Calculated properties

| Compound | System | Method | Remark | Isotropic ⁶⁹Ga hyperfine coupling a [MHz] | Axial ⁶⁹Ga hyperfine coupling b (A∥ = a + 2b) [MHz] |
|---|---|---|---|---|---|
| gallium nitride | (Be_{Ga}–P_{N}) defect complex, charge 0, spin 1/2, about Cs symmetry, nucleus: Ga with 4 N at 1.94 to 1.95 Å, 4.77 Å from the atom with the most spin, mean of 2 alike | r2SCAN on HSE06 geometries | the isotropic part lacks core polarization; in a test radical the isotropic part was over 25% off the all-electron value | 14.9 | 5.52 |
| β-gallium oxide | Re_{Ga} defect, charge +3, spin 1/2, on the Ga site with 6 O at a mean 2.00 Å, about Cs symmetry, nucleus: Ga with 6 O at 1.89 to 2.16 Å, 3.17 Å from the atom with the most spin, mean of 2 alike | r2SCAN on HSE06 geometries | the isotropic part lacks core polarization; in a test radical the isotropic part was over 25% off the all-electron value | 137 | 4.49 |